Task: estimate the r2SCAN+rVV10 result for TcPdO5 [No. 1].
Answer: hole effective mass at 2° from the b axis 1.2 mₑ, hole eff. mass (2° from ab-plane normal) 9.2 mₑ and m_h* (19° from a*) 15 mₑ

Q: What does r²SCAN give for NpK2Rb3O6 [No. 12]?
A: The effective mass of holes at an angle of 11° to [101] is 3.8 mₑ, the hole mass along the b-axis is 8.0 mₑ and the effective mass of holes at an angle of 11° to [10−1] is 8.4 mₑ.

Task: estimate the r²SCAN result for Rb3Sc2F9 [R-3c].
Answer: ab-plane hole mass 20 mₑ and m_h* along c 5.3 mₑ

Task: estimate the r2SCAN+rVV10 result for C13H10ClNO [No. 2].
Answer: m_h* (33° from a*) 5.6 mₑ, effective mass of holes at an angle of 12° to [10−1] 7.5 mₑ and m_h* (2° from b*) 30 mₑ

Q: What does r2SCAN+rVV10 give for ZnBa2AsP [No. 59]?
A: The hole effective mass along the a axis is 0.14 mₑ, the hole mass along the b-axis is 1.4 mₑ and the m_h* along c is 5.8 mₑ.

Task: estimate the r2SCAN+rVV10 result for As2O3 [No. 4].
Answer: effective mass of holes at an angle of 15° to [10−1] 1.2 mₑ, hole mass along the b-axis 1.4 mₑ and effective mass of holes at an angle of 11° to [101] 3.0 mₑ

Q: What does r2SCAN+rVV10 give for C11H17ClPd [P-1]?
A: The hole eff. mass (15° from ab-plane normal) is 34 mₑ.

Task: estimate the r2SCAN+rVV10 result for C20H38N2O8 [No. 2].
Answer: effective mass of holes at an angle of 6° to [011] 4.5 mₑ, effective mass of holes at an angle of 5° to [110] 8.5 mₑ and effective mass of holes at an angle of 22° to [1−11] 20 mₑ